Computed values

- TiGeO4 (Cmmm): DFT (r2SCAN) crystal density 5.17 g cm⁻³, energy above the convex hull of competing phases 15 meV atom⁻¹, cohesive energy 5.88 eV per atom
- cubic MgTi3N4 (Pm-3m): DFT (r2SCAN) K0 270 GPa
- monoclinic LuMoO4 (C2/c): hybrid DFT (HSE06) E_f -2.71 eV per atom
- tetragonal CeCoGe (P4/nmm): DFT-PBEsol K0 88 GPa